Simulation summary

trigonal InGaSe2 (space group No. 164) | PBE+D3(BJ) | volume: 26.9 Å³/atom
L10 PtPd(1 1 0), 13.6-Å-thick slab | DFT-PBE | density of states within about 0.2 eV of the Fermi level: 1.785 states/eV per atom
ScCd3 (space group P63/mmc), (0001) surface, 4.9 Å film | SevenNet-0 (machine-learned potential) | surface energy: 0.69 J/m2
hexagonal Ru3Ga (space group No. 194) | SevenNet-l3i5 (machine-learned potential) (remark: without LO-TO splitting) | highest zone-center phonon frequency: 223 cm-1
orthorhombic GaAlN2 (space group No. 21), neutral nitrogen self-interstitial, biaxial ε∥ = -1.5% in (110) ({100} in cubic indices), 32 atoms/cell | MS2 | net spin moment of the cell: 1 μB | largest spin moment on one atom: 0.166 μB
RhAsSe3 (space group C2/m) | r2SCAN+rVV10 (remark: doubtful: it includes the strain energy of another functional's geometry) | formation energy: -0.32 eV/atom
tetragonal TaNbRu2 (space group No. 123), zirconium on the tantalum site, sublattice concentration 1/8 | DFT-PBE | density of states within about 0.4 eV of the Fermi level: 0.863 states/eV per atom
TiSi2-type TiGe2(1 0 0), 3.8-Å-thick slab | DFT-PBEsol | mean distance to the nearest neighbour: 2.516 Å | distance between the film's outermost nuclei: 2.389 Å | shortest distance between two atoms: 2.442 Å
Y2TiNiO6 (space group P21/c) | SevenNet-0 (machine-learned potential) | bulk modulus: 153 GPa
Ca2TiSnO6 (space group P4/mmm) | vdW-DF-C09 | formation energy: -2.87 eV/atom
orthorhombic ZrTiSi2(1 0 0) (space group No. 31), 5.6-Å-thick slab | DFT-PBEsol (remark: doubtful: it includes the strain energy of another functional's geometry) | surface energy: 2.06 J/m2
tetragonal TaRe2 (space group No. 139), molybdenum on the rhenium site, sublattice concentration 1/18 | DFT-PBEsol | lattice constant a: 3.148 Å | lattice constant c: 9.421 Å | mean distance from the doped site to its 8 nearest neighbours: 2.729 Å | change in volume per atom: 0.137 %